Computed values

hexagonal close-packed Lu
functional: AM05
spin moment of Lu: 0.00 μB